MACE-MPA-0 (machine-learned potential) run on monoclinic WMoSe4 [#12] (remark: doubtful: it includes the strain energy of another functional's geometry) finished: heat of formation = -0.58 eV per atom
DFT (LDA) run on hexagonal cesium calcium tribromide (CsCaBr3) [#194] (remark: doubtful: it includes the strain energy of another functional's geometry) finished: heat of formation = -2.31 eV per atom
DFT-PBE run on CaMg7Si4 [P-43m] finished: heat of formation = -0.18 eV per atom
SevenNet-0 (machine-learned potential) run on orthorhombic Cd3F2Br2Cl2 [#69] finished: heat of formation = -1.32 eV per atom